{"formula": "Ba2SrS3", "sg": "Immm, #71", "xc": "HSEsol+SOC", "theoretical lowest direct band-gap energy E_dir [eV]": 3.194, "mh* (harmonic average over directions) [m_0]": 0.556}
{"formula": "ordered MgSe0.5Te0.5", "sg": "P3m1, #156", "xc": "PBEsol+D3(BJ)", "theoretical lowest direct band-gap energy E_dir [eV]": 1.694}
{"formula": "Ca3Zn2As4", "sg": "C2/m", "case": "(010) surface, 8.2 Å film", "xc": "HSE06 hybrid DFT", "theoretical lowest direct band-gap energy E_dir [eV]": 0.701}
{"formula": "(11-20)-oriented KLaS2 surface", "sg": "R-3m, #166", "case": "10.6 Å film", "xc": "HSE12s", "theoretical lowest direct band-gap energy E_dir [eV]": 3.011}
{"formula": "AgZnGaS3", "sg": "Cm", "case": "(010) surface, 7.6 Å film", "xc": "HSE06 hybrid DFT", "theoretical lowest direct band-gap energy E_dir [eV]": 3.062}
{"formula": "(100)-oriented Cs2UO4 surface", "sg": "I4/mmm, #139", "case": "6.6 Å film", "xc": "r2SCAN+D3(BJ)-ATM", "theoretical lowest direct band-gap energy E_dir [eV]": 0.690}
{"formula": "(10-10)-oriented Cd2ZnS3 surface", "sg": "P63mc, #186", "case": "3.5 Å film", "xc": "HSE06 hybrid DFT", "theoretical lowest direct band-gap energy E_dir [eV]": 3.139}
{"formula": "(100)-oriented SrTe2 surface", "sg": "I4/mcm, #140", "case": "13.8 Å film", "xc": "PBEsol+D3", "theoretical lowest direct band-gap energy E_dir [eV]": 1.127}
{"formula": "Rb2NaLaF6", "sg": "I4/m", "xc": "DFT (PBEsol)", "theoretical lowest direct band-gap energy E_dir [eV]": 6.481}
{"formula": "(100)-oriented Cs5AuBr4 surface", "sg": "I4/mmm, #139", "case": "10.2 Å film", "xc": "r2SCAN meta-GGA", "theoretical lowest direct band-gap energy E_dir [eV]": 3.185}
{"formula": "Ga2Se3", "sg": "C2/m, #12", "case": "2D form, 2 layers", "xc": "HISS", "theoretical lowest direct band-gap energy E_dir [eV]": 2.407, "mh* (harmonic average over directions) [m_0]": 0.360, "expt.": "bulk Ga2Se3 (α, sphalerite, F-43m): smallest direct gap = 2.1 eV"}
{"formula": "(11-20)-oriented RbNaPb2As2 surface", "sg": "P3m1, #156", "case": "4.3 Å film", "xc": "DFT (PBEsol)", "theoretical lowest direct band-gap energy E_dir [eV]": 0.934}
{"formula": "(010)-oriented LuBiO4 surface", "sg": "C2/c, #15", "case": "5.5 Å film", "xc": "HSEsol+SOC", "theoretical lowest direct band-gap energy E_dir [eV]": 2.891}
{"formula": "Cu2ZnSiSSe3", "sg": "Cm, #8", "xc": "HSEsol", "theoretical lowest direct band-gap energy E_dir [eV]": 1.695}
{"formula": "(001)-oriented SrGeN2 surface", "sg": "P21/c, #14", "case": "7.9 Å film", "xc": "optB88-vdW", "theoretical lowest direct band-gap energy E_dir [eV]": 1.342}
{"formula": "SnSSe", "sg": "F-43m, #216", "xc": "HISS", "theoretical lowest direct band-gap energy E_dir [eV]": 1.834}